Computed values

Formula, System, Method, Remark, Result
the reaction AlCpCl* → AlCl* + (Cp)* on Al/Rh-terminated RhAl(110), -, harmonic transition-state theory on rev-vdW-DF2, "this method missed its lab check on barriers; an adsorbate's ring lies on the surface, and has nearly left its metal", log10 of the forward rate constant in s⁻¹ (200 °C) 10.4; log10 of the forward rate constant in s⁻¹ (300 °C) 11.0; log10 of the forward rate constant in s⁻¹ (400 °C) 11.3
*CH₃OH → *CH₃O + *H on Ru(0001) predosed with oxygen to 5.9 atoms nm⁻², slab cell with a surface area of 1.02 nm², harmonic transition-state theory on RPBE//rev-vdW-DF2, -, "log10 of the forward rate constant in s⁻¹ (200 °C) 3.0; log10 of the forward rate constant in s⁻¹ (300 °C) 4.8; log10 of the forward rate constant in s⁻¹ (400 °C) 6.0; log10 of the backward rate constant in s⁻¹ (300 °C, per site at unit coverages) 7.2"